Simulation summary

Compound & Symmetry & Functional & Result \\
\hline
Rh4CuAl3 & P4/mmm & DFT (r2SCAN) & density 8.83 g/cm³; cohesive energy 5.44 eV/atom; states at Fermi level 0.339 per eV per atom \\
Ba$_2$Sc$_2$O$_5$ & Pbam & DFT (r2SCAN) & density 5.24 g/cm³; energy above competing phases 18 meV/atom; cohesive energy 6.35 eV/atom \\